First-principles data

We ran DFT (r2SCAN) on Cs2BaSrAsSb in #25 and found that its crystallographic density Dx is 4.022 g/cm^3, its nearest-neighbor distance averaged over all atoms is 3.426 Å, its mean interatomic distance between strontium and its 4 nearest neighbouring atoms is 3.316 Å and its mean interatomic distance between barium and its 4 nearest neighbouring atoms is 3.318 Å.